| Formula | Space group | System | Method | Calculated electronic band gap [eV] | experiment |
|---|---|---|---|---|---|
| chalcostibite CuSbS2 | - | uniaxially strained by +1% along [001], zero transverse strain | r²SCAN | 1.0 | unstrained CuSbS2 (Pnma): band gap = 1.5 eV |
| Al3 Cu1 Ru2 | Cmmm, #65 | - | HSE12s | 0.0 | - |
| Ba1 F1 La1 S2 | P4/nmm, #129 | (100)-plane biaxial strain: -0.5% | r2SCAN+D4 | 0.8 | - |
| Br2 Hg1 O2 Sn1 Sr1 | Cm, #8 | lattice parameters set to SrSnHgO2Cl2 values | HSE06 | 3.1 | - |
| Bi2 S1 Sc3 | Immm, #71 | - | HSE06 | 0.0 | - |
| Rb2Cu2SeTe | P-6m2 | - | HSE06 | 0.8 | - |
| Bi1 Cd1 F6 Rb1 | P312, #149 | lattice parameters set to RbHgBiF6 values | r2SCAN0 | 6.9 | - |
| rock-salt SrO | Fm-3m, #225 | - | PBEsol | 3.2 | band gap = 5.7 eV |